Calculated properties

At the DFT (r2SCAN) level, Fe on Ga's site next to Mg on Ga's site in wurtzite GaN (P63mc) (charge 0, Cs symmetry) shows a mean separation of the defect's magnesium atom from 3 neighbouring nitrogen atoms of 2.025 Å and a net spin magnetic moment of 4 Bohr magnetons.